DFT results

| Compound | Symmetry | System | Functional | Calculated E_gap (HOMO-LUMO) [eV] |
|---|---|---|---|---|
| Ga₂Al₅As₄Sb₃ | R3m | neutral antimony monovacancy (site 3 of 3), 42-atom host supercell | HSE06 | 0.000 |
| ZrNbNO3 | P21 | In substituting for Zr, 1 in 4 | PBEsol | 0.270 |